Calculated properties

gaseous Nb(OMe)2, name: dimethoxoniobium; binary-encounter-Bethe (BEB) theory on G0W0 levels//ωB97X-D3(BJ) (remark: not checked against measurements); total electron impact ionisation cross-section at 8 eV 0.419 Å²; total electron impact ionisation cross-section at 10 eV 1.29 Å²; total electron impact ionisation cross-section at 12 eV 2.40 Å²; total electron impact ionisation cross-section at 15 eV 4.22 Å²; total electron impact ionisation cross-section at 20 eV 7.54 Å²; total electron impact ionisation cross-section at 30 eV 12.0 Å²